Computed values

AuCuI₂ (#115) by PBEsol+SOC (remark: doubtful: it includes the strain energy of another functional's geometry) -> alloy formation enthalpy from the F4̄3m parent compounds CuI and AuI 7.391 meV/atom